Q: What does DFT (r2SCAN) give for ordered Ta₀.₅Nb₀.₅Fe (Fm3̄m, no. 225)?
A: The colour CIELAB (L*) is 78, the colour CIELAB (a*) is 1, the colour CIELAB (b*) is -1 and the colour CIELAB (C*) is 1.

Q: What does DFT (r2SCAN) give for As1 B2 V5 (I4/mcm, no. 140)?
A: The colour CIELAB (L*) is 78, the colour CIELAB (a*) is 2, the colour CIELAB (b*) is 2 and the colour CIELAB (C*) is 3.

Q: What does DFT (r2SCAN) give for P1 Ti1 (P6₃/mmc, no. 194)?
A: The colour CIELAB (L*) is 75, the colour CIELAB (a*) is 2, the colour CIELAB (b*) is 4 and the colour CIELAB (C*) is 5.

Q: What does DFT (r2SCAN) give for Y2Pd3Pt3 (Pmmm)?
A: The colour CIELAB (L*) is 79, the colour CIELAB (a*) is -5, the colour CIELAB (b*) is -2 and the colour CIELAB (C*) is 5.